r²SCAN gives the (02$\bar{2}$1) surface of Zn$_2$Ni$_3$SbO$_8$ (space group R$\bar{3}$m) an E$_{surf}$ of 1.47 J/m².
r²SCAN predicts that Li7O2BrCl2 (space group I4/mmm) has a K$_0$ of 47 GPa.
r²SCAN predicts that an O interstitial in Ti$_3$MoIr$_2$ (space group P$\bar{3}$m1) has a binding energy (BE) of one additional O atom of 1.70 eV, an effective volume of one added oxygen atom of 8.4 Å³ and a change in total magnetic moment of the cell on adding one O atom of 0.00 μ_B.
LDA gives atokite (Pd$_3$Sn) a K$_0$ of 197 GPa.
r²SCAN gives the (111) surface of Fe$_2$AlB$_2$ MAB phase an adsorption energy of the undissociated H$_2$O molecule with the r²SCAN meta-GGA of -0.46 eV.
HSE06 gives hafnium silicate (space group I4$_1$/amd) a calculated minimum direct band gap of 7.66 eV.
BEEF-vdW, on RPBE's structures predicts that the (101) surface of L10 NiCu (space group P4/mmm) has an adsorption energy ΔE$_{ads}$ of COOH calculated with the BEEF-vdW functional of -0.93 eV, an E$_{ads}$(COOH) − E$_{ads}$(HCOO) (BEEF-vdW) of 0.38 eV and an adsorption energy ΔE$_{ads}$ of HCOO calculated with the BEEF-vdW functional of -1.31 eV.
r²SCAN+rVV10 gives the (110) surface of La$_2$ZnSnBi$_3$ (space group P$\bar{4}$m2) a work function φ of 3.75 eV.